Calculated properties

formula; space group; method; average DOS within approximately ±0.2 eV of the Fermi level [states/eV per atom]
Ga5CoU; P4/mmm, No. 123; PBEsol+SOC; 0.825
Pd4PtS; C2/m; MGGAC; 0.721